Calculated properties

Cu₃SbS₃ (No. 14) was studied in r²SCAN, where its hydrogenic acceptor level depth EA − EV equals 92.1 meV, its effective acceptor Bohr radius aA equals 6.4 Å and its static dielectric constant for point-charge screening equals 12.1. Within r²SCAN, MgZnAs4 (P2221) is found to have a hydrogenic acceptor level depth EA − EV of 21.5 meV, an effective acceptor Bohr radius aA of 21.6 Å and a static dielectric constant for point-charge screening of 15.3. Ba2ZrTiS6 (P21/c) was studied in r²SCAN+rVV10, where its hydrogenic acceptor level depth EA − EV equals 11.7 meV, its effective acceptor Bohr radius aA equals 16.5 Å, its hydrogenic donor ionization energy ED equals 20.9 meV, its orbit radius of a donor electron in the hydrogenic model equals 9.9 Å and its static dielectric constant for point-charge screening equals 37.8. Within r²SCAN+rVV10, Li₃AgBi₄Se₈ (No. 166) is found to have a hydrogenic acceptor level depth EA − EV of 1.8 meV, an effective acceptor Bohr radius aA of 46.2 Å, a hydrogenic donor ionization energy ED of 0.5 meV, an orbit radius of a donor electron in the hydrogenic model of 165.1 Å and a static dielectric constant for point-charge screening of 86.0.